DFT results

r2SCAN gives Au₄GeP₁₀ [R3m] a mean Bader basin volume (Au) of 22.4 Å³, a mean Bader basin volume (Ge) of 16.9 Å³ and a mean Bader basin volume (P) of 17.9 Å³.
r2SCAN gives La₂MgIr₃Si₄ [P4̄m2] a mean Bader basin volume (La) of 20.2 Å³, a mean Bader basin volume (Mg) of 5.7 Å³, a mean Bader basin volume (Ir) of 25.2 Å³ and a mean Bader basin volume (Si) of 15.5 Å³.
r2SCAN gives Sr2ZnGe [P21/m] a mean Bader basin volume (Sr) of 22.6 Å³, a mean Bader basin volume (Zn) of 32.7 Å³ and a mean Bader basin volume (Ge) of 41.3 Å³.
r2SCAN predicts that Sr₂Rh₄ZnGa₃ [P4̄m2] has a mean Bader basin volume (Sr) of 17.7 Å³, a mean Bader basin volume (Rh) of 22.6 Å³, a mean Bader basin volume (Zn) of 15.1 Å³ and a mean Bader basin volume (Ga) of 16.0 Å³.
r2SCAN predicts that C15 SrAl₂ has a mean Bader basin volume (Sr) of 19.6 Å³ and a mean Bader basin volume (Al) of 25.4 Å³.
r2SCAN gives YNi₄Si [Cmmm] a mean Bader basin volume (Y) of 13.9 Å³, a mean Bader basin volume (Ni) of 13.1 Å³ and a mean Bader basin volume (Si) of 13.4 Å³.
r2SCAN gives LiYPt₂Ga₂ [P3̄m1] a mean Bader basin volume (Li) of 3.3 Å³, a mean Bader basin volume (Y) of 15.1 Å³, a mean Bader basin volume (Pt) of 27.7 Å³ and a mean Bader basin volume (Ga) of 15.5 Å³.
r2SCAN predicts that LiGaGeO₄ [R3̄] has a mean Bader basin volume (Li) of 3.0 Å³, a mean Bader basin volume (Ga) of 8.9 Å³, a mean Bader basin volume (Ge) of 7.8 Å³ and a mean Bader basin volume (O) of 16.3 Å³.